Simulation summary

Compound & Space group & Method & Result \\
\hline
tetragonal Ba$_{3}$LaAu$_{4}$ & #123 & r²SCAN & incompressibility 43 GPa \\
orthorhombic Ba$_{6}$AgAu$_{2}$ & #58 & r²SCAN & average Bader volume of Ba 47.6 Å³; average Bader volume of Ag 53.9 Å³; average Bader volume of Au 55.1 Å³ \\
tetragonal Ba$_{3}$Ir$_{2}$Zn$_{7}$ & #139 & r²SCAN & (ρλ)_max (worst transport axis) 62.1 ×10⁻¹⁶ Ω m² \\
monoclinic NaCuRhCl$_{6}$ & #15 & r2SCAN+U & size of the Cu NMR quadrupolar coupling C$_{Q}$ 114 MHz; highest NQR transition frequency for Cu 56.8 MHz; V$_{zz}$(Rh) -2.05 ×10²¹ V/m²; Rh quadrupolar asymmetry parameter η$_{Q}$ 0.06 \\